DFT results

Formula	Functional	Net moment [μB per atom]
zincblende ZnPo	r2SCAN+rVV10	0.00